Computed values

Within GGA-PBEsol, Ge1 S5 Sc5 [C2/m] is found to have a bulk elastic modulus of 84 GPa.
Within HSEsol, the (101) surface of Sc4HfPd5 [P4/mmm] (12.8 Å film) (remark: doubtful: it includes the strain energy of another functional's geometry) is found to have an E_surf of 1.84 J m⁻².
Within GGA-PBEsol, the (100) face of Al1 As2 Ga1 [Imm2] (3.7 Å thick film) is found to have a WF of 5.46 eV.
A substitutional molybdenum impurity at the tungsten site (Mo_W) (site 1 of 2) in Ir3 Ru3 W2 [P-6m2] (substitution level 1/6) was studied in MACE-MPA-0 (machine-learned potential), where its energy of substitution equals 0.21 eV.
The (110) face of Ba1 Pd1 Sr3 [Cmc2_1] (22.2 Å thick film) was studied in GGA-PBEsol, where its WF equals 2.33 eV.
Within r²SCAN, BaO2 [Cmce] is found to have a formation energy from the elements of -2.01 eV per atom. Measurements on BaO2 (I4/mmm) find a formation enthalpy of -629.7 kJ/mol (298 K).
Within r²SCAN, the (001) face of F4 Fr5 H1 [I4/m] (12.3 Å thick film) is found to have an ionization potential of 3.33 eV.
Within GGA-PBEsol, the (010) face of Ge1 Sn1 Te3 [Ima2] (12.6 Å thick film) (remark: doubtful) is found to have an electronic DOS in a window of about ±0.2 eV centered on the Fermi energy of 0.335 states/eV per atom.